Simulation summary

## cubic In$_2$O$_3$, Se$_{\mathrm{O}}$ center, total magnetic moment 1 μB for q = +3 and 0 μB for q = +2, metastable configuration at q = +2
HSE06 results
remark: it has rearranged away from the named sites; one charge is never the lowest (negative U); such barriers missed their lab check, and real ones can be far lower
Marcus barrier height for electron trapping at the defect with charge +3: 0.02 eV

## β-Ga2O3 (C2/m), Zr on Ga's site next to a vacancy of Ga, on the Ga site with 4 O neighbours at a mean 1.84 Å and the Ga site with 4 O neighbours at a mean 1.84 Å, net spin 2 μB at charge 0 and 1 μB at charge -1
DD-r2SCAN results
remark: it has rearranged away from the named sites; one charge is never the lowest (negative U); such barriers missed their lab check, and real ones can be far lower
Marcus barrier height for electron trapping at the defect with charge 0: 0.36 eV